DFT results

- Cs3SbS3 (P213): r2SCAN and r2SCAN+rVV10 ω_LO,max 342 cm-1